First-principles data

| formula | space group | system | theory | remark | result |
|---|---|---|---|---|---|
| aqueous [Ru(C2O4)2(H2O)2]⁻ | - | octahedral, doublet, ligand bound by 4 carboxyl O; ligand, in any protonation state: oxalate | B3LYP-D4/C-PCM with no outer waters | - | O-H bond length of the most positive H 0.973 Å; zero-point energy 273.7 kJ/mol; coordination number of Ru 6 |
| hexagonal ReBe<sub>2</sub> | P6<sub>3</sub>/mmc, hexagonal | r2SCAN structure | PBEsol + Boltzmann transport with a constant mean free path | the same calculation in r2SCAN missed its lab check | ordinary weak-field Hall coefficient at 295 K (negative if electron-like) (field along a) 0.368 ×10⁻¹⁰ m³/C; ordinary weak-field Hall coefficient at 295 K (negative if electron-like) (field along c) -2.82 ×10⁻¹⁰ m³/C; ordinary weak-field Hall coefficient at 295 K (negative if electron-like) (averaged over directions) -0.693 ×10⁻¹⁰ m³/C |